Simulation summary

| formula | symmetry | system | method | remark | result |
|---|---|---|---|---|---|
| Sc<sub>3</sub>NiGa<sub>2</sub>Al<sub>3</sub> | P31m | - | r²SCAN | - | mean density of states in a window of roughly ±0.4 eV centred on E<sub>F</sub> 0.295 states/eV per atom |
| half-Heusler TiPtGe | F-43m | germanium-site ruthenium (Ru<sub>Ge</sub>), 1/8 substitution | LDA | doubtful: it includes the strain energy of another functional's geometry | substitution energy 4.1 eV |
| ScRhAu<sub>2</sub> | P4/mmm | scandium-site tungsten (W<sub>Sc</sub>), 1/8 substitution | r2SCAN+SOC | - | mean density of states in a window of roughly ±0.4 eV centred on E<sub>F</sub> 0.404 states/eV per atom |
| InAu<sub>3</sub> | Fm-3m | - | OFR2 | doubtful: the cell and its end members may not have kept one structure | alloy formation energy referenced to the Im-3m phases of gold and indium -119.3 meV/atom |
| Ti2ZnN | P63/mmc | (10-10) surface, 5.2 Å film | HSE06 | - | work function φ 3.7 eV |
| B-Ta2O5 | C2/c | (001) surface, 5.4 Å film | SG4 | - | ionisation energy 7.3 eV |
| Mg5GaSn | P4/mmm | - | optB88-vdW | doubtful | mean density of states in a window of roughly ±0.4 eV centred on E<sub>F</sub> 0.281 states/eV per atom |
| Cu<sub>3</sub>Zn(111) surface | Pm-3m | slab thickness = 8.4 Å | r²SCAN | - | work function φ 4.8 eV |
| Sc3RuPt2 | P-3m1 | (10-10) surface, 15.8 Å film | PET-OMAD-S (machine-learned potential) | - | E<sub>surf</sub> 1.7 J/m2 |
| Ca2Ni3ZnSi4 | C222 | Pt substituting for Ni (4-fold site), 1 in 9 | r²SCAN | - | a-axis lattice constant 5.654 Å; b 5.659 Å; cell parameter along the c axis 9.752 Å; doped-site bond distance d<sub>avg</sub>, averaged over the 4 nearest neighbours 2.502 Å; change in cell volume per atom 1.062 % |
| Fe7Co | P-6m2 | Mn substituting for Fe (site 2 of 4), 14.3% Mn | r²SCAN | doubtful: the cells may be in different spin or electronic states, so their differences needn't come from the stated change | mean density of states in a window of roughly ±0.4 eV centred on E<sub>F</sub> 1.303 states/eV per atom |
| Ti<sub>2</sub>NbSi<sub>2</sub> | P4/mbm | neutral niobium-on-titanium antisite defect (Nb<sub>Ti</sub>), 30-atom supercell, referenced to the pure elements | SevenNet-0 (machine-learned potential) | - | ΔE<sub>f</sub> 0.2 eV |